Simulation summary

- BaBeSi (barium beryllium silicide) (Pnma, no. 62): PET-OMAD-S (machine-learned potential) (remark: without LO-TO splitting) highest-frequency Γ mode without LO–TO splitting 542 1/cm
- InGa₃N₃As (P3m1, no. 156): BEEF-vdW computed band gap Eg 0.00 eV
- Ga₂B₂AsP₃ (Pm, no. 6): DFT (PBEsol) (remark: doubtful: the gap is so narrow that the bands may be inverted) conduction-band effective mass 0.45 mₑ
- CdIn₂SnN₄ (cadmium indium tin nitride) (I4̄2m, no. 121): DFT (PBEsol) Hill shear modulus 50.19 GPa, polycrystalline Young's modulus (Hill) 133.8 GPa, elastic constant C11 170.2 GPa, elastic constant C12 114.5 GPa, elastic constant C13 115.4 GPa, elastic constant C33 166.0 GPa
- La3AgO6 (P2/m): DFT (PBEsol) (remark: doubtful) conduction-band effective mass 1.79 mₑ
- Sn2Pb3Se2Te3 (R3m): SG4 atomic volume 30.1 Å3/atom
- ordered Sr₀.₅Ba₀.₅O₂ (C2/m, no. 12): hybrid DFT (HSE06) computed band gap Eg 4.10 eV
- ordered Ga₀.₂₅Al₀.₇₅P₀.₂₅Sb₀.₇₅ (R3m, no. 160): DFT (PBEsol) E_f -0.14 eV atom⁻¹
- Au3In (Pmmn), -2% uniaxial strain along [001]: DFT (PBEsol) computed band gap Eg 0.00 eV
- Ni3Ga2In (P4/mmm): DFT (LDA) electronic DOS in a window of about ±0.4 eV centered on the Fermi energy 0.428 states/eV per atom
- AgH₄MoNSe₄ (I4̄, no. 82): rVV10 directionally averaged hole effective mass (harmonic mean) 0.974 mₑ
- Sn2Ge3 (Imma): DFT (PBEsol) (remark: without LO-TO splitting) highest-frequency Γ mode without LO–TO splitting 242 1/cm